A surface Rh atom (bonded to 9 Rh, and to Cl of the adsorbate; level with the adsorbate-free surface's top heavy atom; one of 6 alike) beside reacted InCl3 (split into ClIn (on Rh) and 2 × Cl (on Rh)) on adsorbate-free Rh(111) (1.01 nm⁻² coverage) was studied in RPBE ΔSCF on r2SCAN+rVV10 geometries (remark: its lab check passed, but had no case like this; other products may be lower), where its E_B(Rh 3d5/2) (E_F = 0, calibrated to one experimental line) equals 306.90 eV and its Rh 3d5/2 chemical shift referenced to the substrate's own Rh 3d5/2 line equals -0.32 eV.